Simulation summary

| crystal | system | functional | remark | N solution energy E_sol (NH3 as source, H2O as by-product) [eV per N] |
|---|---|---|---|---|
| a free-standing (-111) film of 6 cation layers cut from monoclinic (P21/c) HfO2 | with 2 H2O taken up on each face, doped with 2 N for O and 1 O vacancy per 44 Å² cell, dopants in the outermost cation layer | LDA on r²SCAN+rVV10 geometries | not checked against measurements | 1.271 |